{"formula": "wurtzite ZnO", "sg": "P63mc", "case": "N on O's site next to N on O's site, charge +1, spin 1/2, about C1 symmetry, nucleus: Zn with 3 O at 1.91 to 1.93 Å and 1 N at 2.10 Å, 2.1 Å from the atom with the most spin", "xc": "PBEsol on HSE06 geometries", "remark": "this charge is never the stable one; the isotropic part lacks core polarization", "a_iso(⁶⁷Zn) [MHz]": 16.5, "axial component (A∥ − A_iso)/2 of the ⁶⁷Zn hyperfine tensor [MHz]": 3.14}
{"formula": "InGaZnO4", "sg": "P2/m", "case": "F_O–F_i, Ga and Zn ordered in rows, charge +1, spin 1/2, on the O site with 2 Ga and 2 Zn at a mean 1.99 Å, about C1 symmetry, nucleus: Zn with 5 O at 1.96 to 2.13 Å, 2.13 Å from the atom with the most spin", "xc": "HSE06", "remark": "the isotropic part lacks core polarization", "a_iso(⁶⁷Zn) [MHz]": -24.6, "axial component (A∥ − A_iso)/2 of the ⁶⁷Zn hyperfine tensor [MHz]": 1.10}